Computed values

r2SCAN meta-GGA predicts that H diffusion along the Σ9 (114)[1-10] symmetric tilt grain boundary in bcc Mo (remark: this method missed its lab check) has an excess energy of H on a substitutional site over the most favorable H configuration there of 1.52 eV and an excess energy of H on an interstitial site over the most favorable H configuration there of 0.00 eV. r2SCAN meta-GGA gives H diffusion along the coincidence interface of Rh(111) with N-terminated TiN(111) (matched at 16:13 surface cells, rotated by 13.9°, TiN strained by -0.4% and -0.4%) (remark: this method missed its lab check; an idealized interface) an excess energy of H on a substitutional site over the most favorable H configuration there of 0.03 eV and an excess energy of H on an interstitial site over the most favorable H configuration there of 0.00 eV.